When Li2Ga [Cmcm] (+2% uniaxial strain along [010], other dimensions held) is calculated with PET-MAD-S 1.6 (machine-learned potential), the strain energy Es is 0.853 meV per atom and the uniaxial stress (tension positive) is 0.855 GPa.
We ran DFT-r2SCAN on NaBaOH [P4/nmm] (remark: doubtful) and found that its harmonic average of the effective mass of holes over crystal directions is 1.458 m₀.
When Re3Si4 [I4/mmm] (at 8 GPa) is calculated with SG4, the calculated band gap Eg is 0.0 eV.
When CsK3H4 [I4/mmm] (+2.4% biaxial strain in the (001) plane, other dimensions held) is calculated with WC, the calculated min. direct gap is 2.511 eV.
We ran DFT-HSE06 on Mg2Ti2Zr [I4/mmm] and found that its enthalpy of formation is 0.1 eV atom⁻¹.
When GaAl2B2N5 [R3m] (-0.75% biaxial strain in the (0001) plane) is calculated with DFT-PBEsol, the (0001) out-of-plane strain is 0.250 %.
We ran r2SCAN+rVV10 on RuAl5 [I4/mcm] and found that its calculated band gap Eg is 0.0 eV.
We ran BLYP on alpha-Pt2Si (+2.4% biaxial strain in the (100) plane, other dimensions held) and found that its N(E) within ~0.2 eV of EF is 0.264 states/eV per atom, its average band velocity magnitude at EF is 10.41 10⁵ m/s, its strain energy Es is 18.17 meV per atom and its mean in-plane stress σ∥ (positive = tensile) is 6.825 GPa.